- Nb6PdPt [Pm-3], (210) surface: r²SCAN work function 4.04 eV
- RbReO4 (rubidium perrhenate) [I4_1/a, tetragonal]: r²SCAN+rVV10 density 5.15 g/cm³, energy above competing phases -171 meV/atom, cohesive energy 5.43 eV/atom [measured: density = 4.99 g/cm³ (H0_4)]
- Ta2Be3Al(0001) slab [P6_3/mmc, hexagonal]: RPBE adsorption energy of H by RPBE -0.74 eV, adsorption energy of S by RPBE -2.30 eV, adsorption energy of H less that of S by RPBE 1.55 eV
- Nd2Te5 [Cmcm, orthorhombic]: r²SCAN+rVV10 shear modulus 25 GPa, Young's modulus 65 GPa
- Ca2AlTaO6 [P21/c]: r²SCAN bulk modulus 192 GPa
- Pt7SnSi2 [I4/mmm], (118) surface: r²SCAN surface energy 1.60 J/m²
- Ga4Al2O9 [P-3c1, trigonal], neutral O monovacancy (V_O): HSE06 change of the net moment by a vacancy 0.00 μB
- BaSnS3 [Pnma, orthorhombic]: r²SCAN+rVV10 density 4.79 g/cm³, energy above competing phases -18 meV/atom, cohesive energy 4.36 eV/atom [measured: BaSnS3 (monoclinic): density = 4.14 g/cm³ (experimental)]
- HgCd2SeS2 [Cmc2_1, orthorhombic]: r²SCAN, with the LDA for the positron positron lifetime in the perfect crystal 249 ps
- VPt5 [Cmmm, orthorhombic]: OFR2 net magnetic moment 0.00 μB per atom
- Li2CuZn2 [R-3m, rhombohedral]: r²SCAN bulk modulus 62 GPa
- Cs2NaGdBr6 [Fm-3m, cubic]: r²SCAN+U ΔSCF, scaled to measurement estimated energy of Ce³⁺'s lowest 4f-5d absorption 3.46 eV
- Cu2ZnIn2S5 [Cm, monoclinic], Cr incorporated on the In sublattice (Cr_In): the study of a defect (r²SCAN, along one configuration coordinate) width of the defect's emission band at half its height, at 300 K 0.21 eV, defect's Huang-Rhys factor 6.1
- Zr36B [P-3m1, trigonal], spin-unpolarized: r²SCAN density 6.38 g/cm³, cohesive energy 5.71 eV/atom, states at Fermi level 0.742 per eV per atom
- CaAl2Se4 [Cccm, orthorhombic]: r²SCAN+rVV10 net magnetic moment 0.00 μB per atom
- Cu8Ge [Cmcm, orthorhombic]: r²SCAN+rVV10 volume 11.7 Å³ per atom
- Zr(HF)(HNO3)15(XeF2)12(NO3)Xe3F7 [Cm, monoclinic]: r²SCAN+D4 calculated band gap 0.07 eV
- RbYTe2 [P63/mmc], (20-23) surface: r²SCAN+rVV10 surface energy 0.53 J/m²
- Heusler Ni2ZrGa [Fm-3m], (111) surface, no spin: r²SCAN+rVV10 surface energy 2.24 J/m²
- Y3ZnGa2 [Cmcm, orthorhombic]: r²SCAN largest atomic moment 0.12 μB, magnetisation 0.08 T, size of the spin polarisation at Fermi level 24 %, lead of parallel spins over the best other order 6 meV per magnetic atom
- TiMoAl6 [P4/mmm], interstitial I: r²SCAN change of the cell's net moment with one I atom added 1.97 μB
- Mn2Pd3 [I4/mmm]: r²SCAN largest atomic moment 4.09 μB, magnetisation 0.00 T, size of the spin polarisation at Fermi level 0.00 %, lead of parallel spins over the best other order -149 meV per magnetic atom [measured: Mn2Pd3 (phase not stated): ordered moment = 4.3 μB (for Mn, neutron diffraction)]
- Y4As3 [I-43d]: r²SCAN+D4 formation energy -1.47 eV per atom
- HfNbSi [P4/nmm, tetragonal]: r²SCAN volume 17.7 Å³ per atom
- Mn2Co3Al(010) slab [Cmmm, orthorhombic]: PET-MAD adsorption energy of whole N2 by a learned potential, which relaxed the structures -1.65 eV
- K2ZnO2 [Ibam, orthorhombic]: r²SCAN+rVV10 calculated least direct gap 2.69 eV
- Pd6Se(210) slab [Pnma, orthorhombic]: r²SCAN surface energy 0.95 J/m²
- RhSnS [P21/c]: G0W0 with spin-orbit coupling calculated band gap 0.57 eV
- Fe3Co3Ga2 [Pmmm, orthorhombic]: r²SCAN bulk modulus 174 GPa
- RhAsSe [P213]: r²SCAN+rVV10 shear modulus 94 GPa, Young's modulus 234 GPa
- Nb6PtAu [Pm-3, cubic]: r²SCAN volume 17.5 Å³ per atom
- Ti2VMo2(01-15) slab [R-3m, rhombohedral]: GGA-PBEsol surface energy 2.47 J/m²